{"compound": "magnesium cobalt oxide (MgCo4O8)", "space_group": "C2, no. 5", "method": "r2SCAN+U", "electron mass in a direction 2° away from the perpendicular to the b–c plane [mₑ]": 1.4, "electron effective mass at 2° from the c axis [mₑ]": 2.1, "electron mass parallel to the b-axis [mₑ]": 2.5}
{"compound": "TbNi2B2C", "space_group": "I4/mmm", "method": "DFT (r2SCAN)", "ε_2^inter(3 eV)": 12, "ε_2^inter(5 eV)": 5.7}
{"compound": "cesium uranium ruthenium oxide (Cs2URu3O12)", "space_group": "R-3m, no. 166", "method": "DFT (r2SCAN)", "4d-projected electron count per Ru site in the occupied bands": 5.5, "DOS-weighted average of E − E_F over occupied Ru 4d states [eV]": -4.43, "2p-projected electron count per O site in the occupied bands": 4.7, "DOS-weighted average of E − E_F over occupied O 2p states [eV]": -3.14}
{"compound": "UPt3 intermetallic", "space_group": "P63/mmc, no. 194", "method": "DFT (r2SCAN)", "lightness in the CIE L*a*b* color space": 76, "CIELAB a*": -2, "CIELAB yellow-blue coordinate b*": 1, "CIELAB chroma": 2}
{"compound": "Y4Ni3Si", "space_group": "Pmm2", "method": "DFT (r2SCAN)", "average net Bader charge per Y atom [e]": 1.53, "average net Bader charge per Ni atom [e]": -1.50, "average net Bader charge per Si atom [e]": -1.63}
{"compound": "Zr6As2O", "space_group": "C2/m", "method": "DFT (r2SCAN)", "magnitude of the O quadrupole coupling constant [MHz]": 1.28, "highest-frequency O NQR line [MHz]": 0.370}
{"compound": "strontium bismuth platinum oxide (SrBiPtO6)", "space_group": "P312, no. 149", "method": "DFT (r2SCAN)", "EFG tensor eigenvalue V_zz for Sr [×10²¹ V/m²]": -4.71, "EFG asymmetry (Sr)": 0.00, "magnitude of the Sr quadrupole coupling constant [MHz]": 34.7, "highest-frequency Sr NQR line [MHz]": 5.79, "EFG tensor eigenvalue V_zz for Bi [×10²¹ V/m²]": 21.2, "EFG asymmetry (Bi)": 0.00}
{"compound": "barium iron scandium oxide (Ba3Fe2ScO9)", "space_group": "P-3m1, no. 164", "method": "hybrid DFT (HSE06)", "calculated band gap E_g [eV]": 0.00}
{"compound": "gallium silicide (GaSi64)", "space_group": "P-43m, no. 215", "method": "DFT (r2SCAN)", "DOS at E_F [per eV per atom]": 0.11}
{"compound": "barium bismuth antimonide (Ba2BiSb2)", "space_group": "Immm, no. 71", "method": "r2SCAN+rVV10", "magnitude of the Bi quadrupole coupling constant [MHz]": 1296, "highest-frequency Bi NQR line [MHz]": 214, "EFG tensor eigenvalue V_zz for Sb [×10²¹ V/m²]": 35.9, "EFG asymmetry (Sb)": 0.95, "magnitude of the Sb quadrupole coupling constant [MHz]": 471, "highest-frequency Sb NQR line [MHz]": 126}
{"compound": "calcium copper germanide (Ca4Cu5Ge3)", "space_group": "Cm, no. 8", "method": "DFT (r2SCAN)", "volume per atom [Å3/atom]": 18.8}
{"compound": "magnesium platinum silicide (Mg8Pt2Si)", "space_group": "Immm, no. 71", "method": "DFT (r2SCAN)", "5d-projected electron count per Pt site in the occupied bands": 9.5, "DOS-weighted average of E − E_F over occupied Pt 5d states [eV]": -3.44, "3p-projected electron count per Si site in the occupied bands": 4.3, "DOS-weighted average of E − E_F over occupied Si 3p states [eV]": -2.83}
{"compound": "BaLaFeNbO6", "space_group": "I-4, no. 82", "method": "r2SCAN+U shifted to the HSE06 gap", "calculated absorption onset relative to the band gap [eV]": 0.27, "direct absorption edge (α = 10 μm⁻¹) [eV]": 3.93, "optical absorption coefficient for vertical transitions at a wavelength of 589 nm [per μm]": 0.00, "ideal solar conversion efficiency of a 0.5 micron thick PV cell without phonon-assisted absorption [%]": 7.7}
{"compound": "lanthanum iron copper carbide (La2FeCuC)", "space_group": "P4/mmm, no. 123", "method": "DFT (r2SCAN)", "ε_2^inter(3 eV)": 9.8, "ε_2^inter(5 eV)": 6.8}
{"compound": "YbAgSn intermetallic", "space_group": "P-6m2, no. 187", "method": "DFT (r2SCAN)", "elastic stiffness constant C11 [GPa]": 134, "elastic stiffness constant C12 [GPa]": 58.7, "elastic stiffness constant C13 [GPa]": 29.5, "elastic stiffness constant C33 [GPa]": 81.7, "elastic stiffness constant C44 [GPa]": 37.3}
{"compound": "Pt2TaGa intermetallic", "space_group": "P4/mmm, no. 123", "method": "DFT (r2SCAN)", "lightness in the CIE L*a*b* color space": 76, "CIELAB a*": 3, "CIELAB yellow-blue coordinate b*": 4, "CIELAB chroma": 5}
{"compound": "Tl2NiCl2F2", "space_group": "C2/m, no. 12", "method": "r2SCAN+U+rVV10", "absolute local spin moment on Ni including SOC [Bohr magnetons]": 1.67}
{"compound": "MgSc2HfS6", "space_group": "R3", "method": "r2SCAN with spin–orbit coupling", "valence-band split-off energy [eV]": 0.12, "SOC-induced valence-band spin splitting [meV]": 0.00, "coefficient α of the SOC-induced valence-band spin splitting [eV Å]": 0.06, "spin-splitting energy ΔE (CB) [meV]": 8, "spin-splitting coefficient α for conduction electrons [eV Å]": 0.08}
{"compound": "CuGa4AlTe8", "space_group": "P-42m", "method": "r2SCAN+rVV10", "basal-plane hole effective mass [mₑ]": 0.52, "hole mass parallel to the c-axis [mₑ]": 2.0}
{"compound": "TlCu(BF4)2", "space_group": "R-3, no. 148", "method": "r2SCAN shifted to the HSE06 gap", "refractive index in the long-wavelength limit": 1.49, "ε_inf": 2.21, "n(589 nm)": 1.50, "double refraction at long wavelengths": 0.004, "optical birefringence at 589 nm": 0.006, "Abbe number (ν_d)": 58}
{"compound": "Ir3PdSn4 intermetallic", "space_group": "P2/m, no. 10", "method": "DFT (r2SCAN)", "DOS at E_F [per eV per atom]": 0.40}
{"compound": "La3Cu2Zn2Si4", "space_group": "Immm", "method": "DFT (r2SCAN)", "magnitude of the Zn quadrupole coupling constant [MHz]": 12.0, "highest-frequency Zn NQR line [MHz]": 3.48}
{"compound": "C3H10ClNO3", "space_group": "P212121, no. 19", "method": "r2SCAN+rVV10 shifted to the HSE06 gap", "refractive index n_a at 589 nm": 1.53, "n_b(589 nm)": 1.57, "n (E ∥ c, λ = 589 nm)": 1.52}
{"compound": "thulium rhodium boride (TmRh4B4)", "space_group": "P42/nmc, no. 137", "method": "DFT (r2SCAN)", "ε_2^inter(0.5 eV)": 53, "ε_2^inter(0.75 eV)": 39, "ε_2^inter(1 eV)": 24, "ε_2^inter(1.25 eV)": 26, "ε_2^inter(1.5 eV)": 27, "ε_2^inter(2 eV)": 19}
{"compound": "Mg3Ag4Ga2", "space_group": "C2/m", "method": "DFT (r2SCAN)", "lightness in the CIE L*a*b* color space": 88, "CIELAB a*": 0.00, "CIELAB yellow-blue coordinate b*": -1, "CIELAB chroma": 2}
{"compound": "Li2VO2F", "space_group": "C2/m, no. 12", "method": "DFT (r2SCAN)", "T_N [K]": 195, "mean-field critical temperature [K]": 471, "Curie-Weiss temperature θ_CW [K]": -161, "width of the magnon spectrum [meV]": 197, "maximum magnon velocity [km s⁻¹]": 34, "slowest magnon speed [km s⁻¹]": 0.68}
{"compound": "Ti2BiAs", "space_group": "P63/mmc", "method": "DFT (r2SCAN)", "bulk modulus K [GPa]": 105}
{"compound": "yttrium titanium platinum germanide (Y2TiPt3Ge4)", "space_group": "P-4m2, no. 115", "method": "DFT (r2SCAN)", "formation energy per atom [eV atom⁻¹]": -0.94}
{"compound": "calcium copper platinum oxide (CaCuPtO4)", "space_group": "Imma, no. 74", "method": "r2SCAN+U", "energy above the convex hull [meV per atom]": 75, "calculated density [g/cm^3]": 6.79, "ΔH_f (incl. SOC) [eV atom⁻¹]": -1.515}
{"compound": "cesium thallium indium chloride (Cs2TlInCl6)", "space_group": "Fm-3m, no. 225", "method": "r2SCAN+rVV10", "average net Bader charge per Cs atom [e]": 0.90, "average net Bader charge per Tl atom [e]": 0.76, "average net Bader charge per In atom [e]": 1.73, "average net Bader charge per Cl atom [e]": -0.71}
{"compound": "BeIn2Po4", "space_group": "I-4, no. 82", "method": "r2SCAN+rVV10", "calculated minimum direct band gap [eV]": 0.63, "calculated E_g (with SOC) [eV]": 0.00}
{"compound": "sodium barium aluminum phosphide (NaBa2AlP3)", "space_group": "C2/m, no. 12", "method": "r2SCAN+rVV10", "mean Na Bader volume [Å^3]": 10.8, "mean Ba Bader volume [Å^3]": 27.4, "mean Al Bader volume [Å^3]": 6.9, "mean P Bader volume [Å^3]": 37.5}